DFT results

When Ir(CH3C(O)CC(CH3)O)(C2H4)2* → Ir(C2H4)2* + CH3C(O)CC(CH3)O* on Ir(211) is calculated with r2SCAN+rVV10//rev-vdW-DF2 (remark: this method puts whole depositions too far uphill), the ΔE_rxn (species adsorbed separately) is -0.96 eV. When the gas-phase dissociative ionization e⁻ + Nb(vinyl)F4 → Nb(vinyl)F3 + F⁺ + 2 e⁻ is calculated with r2SCAN-D4//ωB97X-D3(BJ) (remark: not checked against measurements), the Eth (thermochemical, 0 K) is 22.98 eV. We ran transition-state theory on r2SCAN+rVV10 on Mo(C6H6)2 adsorbed on bare TiSi2(001) in the C54 phase (1.57 nm² cell) (remark: not checked against measurements; a lower, reacted state exists; a structure isn't fully relaxed; the slab has a lower form) and found that its Ea(molecular desorption, 250 °C) in the Arrhenius rate law is 0.83 eV, its base-10 logarithm of the Arrhenius A factor for non-dissociative desorption in s⁻¹ at 250 °C is 16.1, its base-10 logarithm of the rate constant for desorption of the intact molecule in s⁻¹ at 150 °C is 6.1, its base-10 logarithm of the rate constant for desorption of the intact molecule in s⁻¹ at 250 °C is 8.1, its base-10 logarithm of the rate constant for desorption of the intact molecule in s⁻¹ at 350 °C is 9.3 and its base-10 logarithm of the rate constant for desorption of the intact molecule in s⁻¹ at 450 °C is 10.2. When Hf on Si's site next to a vacancy of O in α-quartz SiO2 [P3221] (charge 0, atom: Si with 3 O at 1.64 to 1.65 Å, 1.5 Å from the defect) is calculated with r2SCAN ΔSCF (remark: such values missed their lab check; the frozen core may make Si's shifts 10 to 20% too large), the Si 2p core-level shift relative to the perfect crystal is -1.58 eV, the Si 2p BE shift due to initial-state effects, relative to the perfect lattice is -0.96 eV and the final-state term of the Si 2p CLS (referenced to the defect-free bulk) is -0.62 eV. When MeOH adsorbed on bare β-Ga2O3(010) (coverage 0.73 per nm², intact) is calculated with r2SCAN+rVV10 (remark: the surface is metastable, as it has a lower form), the surface distortion energy is 0.32 eV, the molecular deformation energy on adsorption is 0.19 eV, the adsorbate-surface interaction energy relative to the deformed fragments is -2.42 eV, the dispersion component of the adsorption energy from the nonlocal correlation functional is -0.19 eV, the zero-point vibrational energy difference upon adsorption is 0.05 eV and the ω_max of the adsorbate (harmonic) is 3140 cm-1. When a surface Si atom (bonded to 3 Si, and to N of the adsorbate; 0.4 Å below the adsorbate-free surface's top heavy atom; one of 2 alike) beside intact adsorbed Ti(NMe2)4 on bare Si(100) in the p(2×2) buckled-dimer reconstruction (coverage 0.85 per nm²) is calculated with r2SCAN+rVV10 (remark: partly dissociated, with a bond stretched by over 18%), the shortest Si-Si bond distance is 2.34 Å, the longest Si-Si bond distance is 2.38 Å and the Si–N(ads) bond length is 1.85 Å. We ran RPBE ΔSCF on r2SCAN+rVV10 geometries on an S atom (in C4H4S; bonded to C, and to 2 Mo of the surface) of reacted thiophene (rearranged) on bare Mo(110) surface (coverage 0.89 per nm²) (remark: its lab check passed, but had no case like this; other products may be lower) and found that its S 2p3/2 binding energy (referenced to the Fermi level, calibrated to one measured line) is 162.41 eV. We ran CCSD(T)//ωB97X-D3(BJ) on dissociative ionization of gaseous NH2Br into NH2 + Br⁺ + 2 e⁻ by electron impact (remark: not checked against measurements) and found that its Eth (thermochemical, 0 K) is 13.78 eV. When H_i in a stack of amorphous SiO2 between Mo(110) electrodes at 1.8 excess O per square nanometre (1.0 Å from the electrode's outer plane at interface 1, 8.9×10¹³ per cm²) is calculated with HSE06 hybrid DFT (remark: one site in one model; not checked against measurements), the E_form (EF = electrode Fermi level, μ referenced to molecular H2) is -0.77 eV. We ran ωB97M-V//ωB97X-D3(BJ) on anion dissociation (ZrCl(NH2)⁻ → Zr(NH2)⁻ + Cl, gas phase) (remark: not checked against measurements) and found that its fragmentation energy at 0 K is 5.73 eV. When the surface reaction CCHCH2CCCH2CH2CHO(ads) + O(ads) → CCHCH2CCCH2CH2CO(ads) + OH(ads) on Ru(0001) is calculated with RPBE//rev-vdW-DF2 (remark: not checked against measurements), the ΔE_rxn (species adsorbed separately) is 0.08 eV. When a freestanding (210)-oriented antipolar Pbca ZrO2 thin film with a thickness of 3 cation layers (indexed on a 10.1 × 5.3 × 5.1 Å cell, bare) is calculated with r2SCAN+rVV10 (remark: not checked against measurements; it may have no barrier to the lower form; only metastable), the magnitude of the in-plane relative cation–anion displacement in the middle of the slab is 0.093 Å and the magnitude of the out-of-plane cation–anion polar displacement at the film center is 0.060 Å. We ran optB88-vdW//r2SCAN+rVV10 on H2 adsorbed on a full inhibitor layer of acetic acid (bound by AcOH + OH* → C2H3O2* + H2O; 6.7 per nm²) on a-HfO2 (6.7 OH/nm²) (1.19 nm² cell) (remark: r2SCAN+rVV10 missed its lab check on layers' densities and losses; one patch of a glass that a learned potential made) and found that its ΔE_ads for the molecularly adsorbed state (negative = stable) is -0.13 eV. We ran ωB97X-D3(BJ) on the gas-phase protolysis RhCl(CO)2 + HN(CH3)2 → Rh(N(CH3)2)(CO)2 + HCl and found that its Rh–Cl interatomic distance for the bond that reacts in the first reactant is 2.24 Å, its MBO of the reacting Rh–Cl bond in reactant 1 is 0.84, its Hirshfeld charge of Rh in the first reactant is 0.27 e, its reacting H-N bond distance in reactant 2 is 1.01 Å and its Mayer bond order of the second reactant's reacting hydrogen–nitrogen bond is 0.98. We ran r2SCAN + transition-state theory on low-density a-InGaZnO4 (5.24 g/cm³) with interstitial H (168-atom sample no. 1) (remark: a learned potential made the glass; the activation energy is too high, to judge by measurements) and found that its common logarithm of the defect's effective diffusion coefficient in cm² s⁻¹, 100 °C, EF = EC, trapping at charge -1 included is -19.3, its common logarithm of the defect's effective diffusion coefficient in cm² s⁻¹, 200 °C, EF = EC, trapping at charge -1 included is -15.5, its common logarithm of the defect's effective diffusion coefficient in cm² s⁻¹, 300 °C, EF = EC, trapping at charge -1 included is -13.0 and its common logarithm of the defect's effective diffusion coefficient in cm² s⁻¹, 400 °C, EF = EC, trapping at charge -1 included is -11.3. When the aqueous oxidation of the Si-H bond of Si(SiH3)2F-H (a cluster model of silicon) by HO2⁻ (3 further explicit waters, etchant at 1 mol/L, multistep oxidation) is calculated with LC-ωPBE-D3(BJ)/SMD//B3LYP-D4 (remark: this method missed its lab check), the activation free energy at 25 °C (largest rise from the reactants or any earlier minimum) is 84.6 kJ/mol and the log10 k (Eyring, per bond, k in s⁻¹, 25 °C, 1 M etchant) is -2.0. We ran r2SCAN on HSE06 geometries on the Al–vacancy complex (AlZn–VZn) in zinc oxide (charge +1, spin 1, about Cs symmetry, nucleus: Zn with 4 O at 1.94 to 2.00 Å, 2.0 Å from the atom with the most spin, mean of 2 alike, the higher in isotropic coupling's size of 2 such) and found that its zinc-67 nuclear quadrupole coupling constant (NQCC) is 13.4 MHz and its Voronoi spin population of the atom is 0.014 electrons. We ran ωB97X-D3(BJ) on gaseous NbEtF4⁻ (doublet, anion of: ethyltetrafluoroniobium) and found that its centre-to-ligand Nb–C distance is 2.167 Å, its shortest centre–ligand Nb–F bond distance is 1.905 Å, its max. central atom-ligand distance d(Nb-F) is 1.996 Å, its min ∠C-Nb-F is 89 deg, its maximum C-Nb-F angle is 110 deg and its smallest F–Nb–F valence angle is 89 deg. When an O atom (bonded to 3 In and 1 Ga at 1.86 to 2.30 Å) in a-InGaO (In:Ga = 3:1) (defect-free, quenched sample 2) is calculated with LAK on r2SCAN geometries (remark: such values missed their lab check; a learned potential made the glass), the ¹⁷O C_Q is -1.77 MHz. We ran r2SCAN meta-GGA on an N dangling bond (backed by two Ga and one Al) near the interface of Si3N4 on the polar faces of Al0.25Ga0.75N (1.0 Å into the Al0.25Ga0.75N from interface 2, the N face, (000-1), of Al0.25Ga0.75N against Si3N4, total charge 0, reaction: N-H + H′2 → N-H′ + HH′) (remark: one path at one site in one model; an end point may not be fully relaxed; the path dips below its end; more than one step, with one saddle converged; only H's modes are counted; not checked against measurements) and found that its zero-point energy of the transition state minus that of the reactant state, with hydrogen is -0.010 eV, its zero-point energy contribution to the forward reaction barrier for deuterium is -0.007 eV, its ΔE_ZPE,rev (H) is -0.012 eV, its zero-point shift of the backward barrier, ²H is -0.009 eV, its reaction ZPE change, products minus reactants, with ¹H is 0.002 eV and its ZPE correction to the reaction energy (D) is 0.002 eV. When a S substitutional on N (SN) in beta-silicon nitride [#176] (on the N site with 3 Si neighbours at a mean 1.73 Å, net spin 0 μB at charge +1 and 1 μB at charge 0) is calculated with HISS (remark: one charge is never the lowest (negative U); this method missed its lab check), the transition level ε(+/0) measured from the VBM is 4.78 eV and the transition level ε(+/0) measured down from the CBM is 1.84 eV. When a surface O atom (bonded to 4 Mg, and to Ti of the adsorbate; 0.4 Å above the adsorbate-free surface's top heavy atom) beside intact adsorbed Ti(NMe2)4 on bare MgO(100) surface (coverage 0.71 per nm²) is calculated with r2SCAN on r2SCAN+rVV10 geometries, the net Bader charge of the oxygen atom in the ground state is -1.59 e and the Bader charge of O with the core hole (hole charge included) is -0.94 e. We ran r2SCAN + Boltzmann transport with a constant relaxation time on tetragonal Sc2Ni2Sn [#127] (r2SCAN structure) (remark: this method missed its lab check on Hall coefficients for a constant mean free path; the mean Hall coefficient's sign depends on the scattering that is assumed; so anisotropic that a polycrystal's value can lie far from the mean) and found that its ordinary Hall effect (OHE) coefficient in a weak a-axis magnetic field at 295 K (negative for electrons) is 1.79 ×10⁻¹⁰ m³/C, its low-field ordinary Hall coefficient RH at 295 K for B ∥ c is -2.39 ×10⁻¹⁰ m³/C and its ordinary ⟨RH⟩ (295 K, B → 0, orientation average) is 0.396 ×10⁻¹⁰ m³/C. We ran DD-PBE0 on an O vacancy in amorphous In-Ga-Zn oxide (In:Ga:Zn = 2:3:1) (174-atom sample no. 7, Fermi level at the conduction band minimum, against ½O2) (remark: a learned potential made the glass; not checked against measurements) and found that its site-minimum formation energy, charge +2 is 2.86 eV and its site-minimum formation energy, charge 0 is 2.59 eV.